Simulation summary

MACE-MPA-0 (machine-learned potential) run on Ti₄O₅(100) slab (I4/m), 6.6 Å film finished: specific surface energy = 1.19 J/m^2
DFT (LDA) run on Ge5Si7 (R3), neutral Ge vacancy (site 2 of 5), 24-atom cell (remark: doubtful: the moment doesn't fit the electron count, so bands are partly filled on this k-mesh) finished: net magnetic moment of the simulation cell (spin only) = 0.583 Bohr magnetons, highest spin moment of any atom = 0.062 Bohr magnetons
DFT-PBE run on CaZn2Sb2 (P-3m1), Al substituting for Zn, 1 in 12 (remark: doubtful) finished: density of states N(E) averaged over approximately EF ± 0.4 eV = 0.137 states/eV per atom
PBE+D3(BJ) run on MgP2TiS6 (C2) (remark: not the ground state) finished: formation energy = -0.81 eV per atom
DFT-PBEsol run on HfZrTi₄N₆(100) slab (C2/m), 9.2 Å film finished: average distance from each atom to its closest neighbor = 2.083 Å, distance between the top and bottom atomic planes of the slab = 7.638 Å, smallest interatomic separation = 2.015 Å
DFT-PBEsol run on GeSiO₄(001) slab (P2₁/c), 7.0 Å film (remark: doubtful: it includes the strain energy of another functional's geometry) finished: specific surface energy = 1.72 J/m^2
PBE0@PBE run on Ta2O5 (Cmmm) finished: theoretical bandgap = 4.61 eV; vs experiment: Ta2O5 (phase not stated): band gap 4.0 eV
DFT-PBEsol run on AgPAsI (Pmm2), (110) surface, 5.5 Å film finished: specific surface energy = 0.10 J/m^2
DFT-PBEsol run on orthorhombic RuTe₂(100) slab, 10.7 Å film finished: vacuum work function = 4.57 eV
r2SCAN+rVV10 run on Sn2S3Te (P3m1), Bi substituting for Te, 1 in 4 (remark: doubtful: it includes the strain energy of another functional's geometry) finished: energy of substitution = 0.20 eV
DFT (r2SCAN) run on D0a Cu₃Al(001) slab, 13.7 Å film finished: density of states N(E) averaged over approximately EF ± 0.2 eV = 0.291 states/eV per atom
DFT-PBEsol run on SnGe₃ (Fmm2), substitutional As on the Sn site, 1 in 8 (remark: doubtful) finished: density of states N(E) averaged over approximately EF ± 0.4 eV = 0.159 states/eV per atom
DFT-PBEsol run on LiBiSeTe(100) slab (Pmn2₁), 6.7 Å film finished: ionization energy = 4.90 eV
vdW-DF run on SnGeSiN₄ (Cm), neutral Ge monovacancy (6-fold site), 28-atom cell finished: net magnetic moment of the simulation cell (spin only) = 3.999 Bohr magnetons, highest spin moment of any atom = 0.529 Bohr magnetons
DFT-PBEsol run on Zn₄S₃Te(11-20) slab (P3m1), 9.8 Å film finished: specific surface energy = 0.31 J/m^2
PBEsol0 run on HfTiSiGeTe8, sheet finished: theoretical bandgap = 1.78 eV
HSEsol run on cubic perovskite KNiF₃, neutral Ni monovacancy, 40-atom cell finished: theoretical largest eigenvalue gap in the neighborhood of the Fermi level = 2.716 eV, theoretical energy gap between occupied and unoccupied states = 0.000 eV, net magnetic moment of the simulation cell (spin only) = 0.000 Bohr magnetons, highest spin moment of any atom = 1.745 Bohr magnetons; vs experiment: undoped KNiF3 (cubic perovskite, Pm-3m): band gap 6.2 eV (approximate value)
PET-MAD-S 1.6 (machine-learned potential) run on Al₃GaN₄ (Pm) finished: bulk elastic modulus = 194 GPa
DFT-PBEsol run on Sn₂GeSi₅ (P-42m), neutral Si self-interstitial, 32-atom cell, from the pure elements finished: E_f = 2.89 eV
DFT (r2SCAN) run on SnSi5C6 (P3m1), neutral Si-on-C antisite (site 5 of 6), 48-atom cell, from the pure elements (remark: doubtful: it includes the strain energy of another functional's geometry) finished: E_f = 4.17 eV
DFT-PBEsol run on C15 HfZn₂ (Fd-3m), neutral antisite Zn on the Hf sublattice, 24-atom cell, Zn-rich finished: E_f = -0.24 eV
DFT (LDA) run on Cd₂Zn₂TeSe₃ (R3m) finished: formation energy = -0.47 eV per atom
PBE+D3(BJ) run on YCl (R-3m), free-standing 2D crystal, 2 layers finished: theoretical bandgap = 0.00 eV
PET-OMAD-S (machine-learned potential) run on WS2O (P4/mmm) (remark: doubtful: the cell and its end members may not have kept one structure) finished: mixing energy relative to WO₃ and WS₃ in the Pm-3m structure = -3.284 meV atom⁻¹